formula, case, theory, remark, "log10 uptake-rate ratio, Cu(111) over SiO2, at 250 °C (lower bound)", "log10 uptake-rate ratio, Cu(111) over SiO2, at 350 °C (lower bound)", upper limit of log10 of the uptake rate on Cu(111) over that on SiO2 at 250 °C, upper limit of log10 of the uptake rate on Cu(111) over that on SiO2 at 350 °C
clean Cu(111) compared with amorphous SiO2 with an OH density of 4.1 nm⁻², "initial uptake of tetraisopropoxohafnium after the inhibitor acetylacetone (enol) (100 Pa; a layer with a one-molecule gap in each cell wherever it stays), partial pressure of the precursor: 10 Pa", transition-state theory on optB88-vdW//r2SCAN+rVV10 (no better than guessing on published processes), "r2SCAN+rVV10 missed its lab check on sticking probabilities; first steps on ideal surfaces, not a film's selectivity; one patch of a glass that a learned potential made; the limits are for a further step that takes 1 s or no time; the slab has a lower form; this approach missed its lab check on selectivity; uptake on Cu(111) may be too low", -1.0, -2.1, 0.0, -0.1